First-principles data

crystal; space group; case; functional; remark; result
tetragonal MgNiIn5; P4/mmm; Ca substitutional on Mg (Ca_Mg), 1 in 4; PET-OMat-S (machine-learned potential); -; energy of substitution -1.25 eV
hexagonal SrHOBr; P63mc; -; SevenNet-0 (machine-learned potential); -; enthalpy of formation -2.10 eV per atom
orthorhombic NbW3Mo2; Imma; -; PBEsol; -; "electronic DOS in a window of about ±0.4 eV centered on the Fermi energy 0.473 states/eV per atom; G_VRH 129.0 GPa; Hill Young's modulus EH 336.0 GPa; Poisson's ratio (Voigt–Reuss–Hill average) 0.303; longitudinal wave speed cL in a polycrystal 5.583 km s⁻¹; polycrystalline transverse sound velocity 2.970 km s⁻¹"
triclinic ZnIn4Ga5; P1; -; HSE06; -; electronic DOS in a window of about ±0.4 eV centered on the Fermi energy 0.355 states/eV per atom
Ga5AlN6; C222; neutral Ga vacancy (site 1 of 3), 24-atom cell; r²SCAN; doubtful: the cell, or its vacuum, may be too small for this result; "total spin magnetic moment of the cell 1 μB; largest on-site spin moment 0.417 μB"
orthorhombic HfTi3N4; Pmmm; -; GFN1-xTB (tight binding); -; atomic volume 9.4 A^3/atom
NiCuTe; P4/nmm; (001) surface, 5.8 Å film; HSE06; -; calculated Eg 0.00 eV
GeSiN2O; Cc; -; PBEsol; -; median photon energy of the optical transitions 9.554 eV
hexagonal ZrNiAuAl; P-6m2; neutral Au monovacancy (V_Au), 32-atom cell, from the pure elements; r²SCAN; -; defect formation enthalpy ΔHf 2.15 eV
tetragonal Sc2FeAl4Ge2; I4/mmm; -; LDA; -; calculated Eg 0.00 eV
CaMgF4; -; slab cut parallel to the (001) plane, about 8 Å thick (on the ordered crystal's own axes), with Cl for the outermost F; PBEsol; -; electron affinity χ 2.27 eV
cubic RuFeIrSi; F-43m; -; HSE06; doubtful: it includes the strain energy of another functional's geometry; enthalpy of formation -0.66 eV per atom
hexagonal ScPd6PbGe; P-6; -; r²SCAN; -; "polycrystalline transverse sound velocity 1.847 km s⁻¹; elastic Debye temperature θD 243.3 K"
tetragonal InGaAsSb; P4mm; -; TM; -; "electronic DOS in a window of about ±0.2 eV centered on the Fermi energy 0.369 states/eV per atom; avg. Fermi velocity vF 8.117 10⁵ m/s"
monoclinic Ta7Se12; C2/m; isolated sheet, 2 layers; r2SCAN+D3(BJ); -; "average nearest-neighbor distance ⟨dNN⟩ 2.572 Å; out-of-plane distance between the outermost atoms 22.78 Å; average layer-to-layer distance 12.96 Å"
monoclinic Sc4GeTe4; C2/m; (110) surface plane, 7.6 Å film; HSE06; doubtful: it includes the strain energy of another functional's geometry; surface energy 0.95 J m-2